Zn-for-Al substitution at a threefold Al bonded to three N, close to the interface between Si₃N₄ and the polar faces of Al₀.₂₅Ga₀.₇₅N, 0.7 Å from interface 1 on the Al₀.₂₅Ga₀.₇₅N side, metal-face Al₀.₂₅Ga₀.₇₅N(0001) in contact with Si₃N₄ | HSE06 (remark: one site in one model; this method missed its lab check) | isotropic part of the 67Zn hyperfine tensor at the atom with the largest spin, charge state -1: 423.7 MHz